Q: What does r²SCAN+rVV10 give for Ni5Os4 [I4/mmm]?
A: The DOS near E_F (about ±0.2 eV) is 1.144 states/eV per atom.